Simulation summary

crystal; method; remark; thermochemical threshold energy at 0 K [eV]
the gas-phase dissociative ionization e⁻ + SiMe2(NMe2)2 → SiMe(NMe2)2⁺ + CH3 + 2 e⁻; B2GP-PLYP-D3(BJ)//ωB97X-D3(BJ); not checked against measurements; 8.88
the gas-phase dissociative ionization e⁻ + CoBr → Co + Br⁺ + 2 e⁻; CCSD(T)//ωB97X-D3(BJ); "not checked against measurements; includes a large, rough spin-orbit shift"; 15.18
the gas-phase dissociative electron attachment e⁻ + AgCl(C2H4) → Ag(C2H4)⁻ (as loosely held pieces) + Cl; CCSD(T)//ωB97X-D3(BJ); not checked against measurements; 2.89
the gas-phase dissociative ionization e⁻ + MoO → Mo + O⁺ + 2 e⁻; PBE0-D3(BJ)//ωB97X-D3(BJ); not checked against measurements; 18.87
the gas-phase dissociative ionization e⁻ + Sb(SH)3 → Sb(SH)2⁺ + SH + 2 e⁻; PBE0-D3(BJ)//ωB97X-D3(BJ); not checked against measurements; 9.84
the gas-phase ion-pair formation e⁻ + CoCp(CO) → CoCp⁻ + CO⁺ + e⁻; r2SCAN-D4//ωB97X-D3(BJ); "not checked against measurements; a structure keeps a stray imaginary mode"; 15.43
gas-phase dissociative electron attachment e⁻ + MgCl(NMe2) → Mg(NMe2) + Cl⁻; r2SCAN-D4//ωB97X-D3(BJ); not checked against measurements; 1.17
the gas-phase ion-pair formation e⁻ + AlH(iBu) → AlH⁻ + iBu⁺ (rearranged) + e⁻; B2GP-PLYP-D3(BJ)//ωB97X-D3(BJ); not checked against measurements; 8.15